## regular Al-O bond near the interface of Al2O3 on As-terminated In0.5Ga0.5As(001), 1.0 Å into the amorphous Al2O3 from interface 1, the upper As-terminated (001) face of In0.5Ga0.5As against Al2O3, total charge 0, reaction: Al-O + H2O → Al-OH + H-O
r2SCAN + harmonic transition-state theory results
remark: one path at one site in one model; the bonds that change differ from those named; only H's modes are counted; no tunnelling; not checked against measurements
kinetic isotope effect on the reverse rate, hydrogen over deuterium (at 125 °C): 3.3
kinetic isotope effect on the reverse rate, hydrogen over deuterium (at 400 °C): 2.2

## loss of one H atom from adsorbed SiH2F to the Ni/Si-terminated NiSi(111) surface, leaving SiHF* and H*
r2SCAN+rVV10//rev-vdW-DF2 results
remark: not checked against measurements
reaction energy (each species adsorbed separately): -0.66 eV